According to BLYP, Fe3Al2Si3O12 (Ia-3d) has a net magnetization of 0.20 μB/atom.